Computed values

Formula & Space group & Method & E$_{f}$ [eV atom⁻¹] \\
\hline
Ga$_{2}$Al$_{3}$CoSc$_{3}$ & P$\bar{6}$2m & hybrid DFT (HSE06) & -0.65 \\
ZrPtIn5 & P4/mmm & DFT-LDA & -0.33 \\
AuCs$_{2}$Cl & Cmcm & PET-MAD-S 1.6 (machine-learned potential) & -1.28 \\
Cu$_{2}$NiCo & I$\bar{4}$m2 & DFT (r2SCAN) & 0.11 \\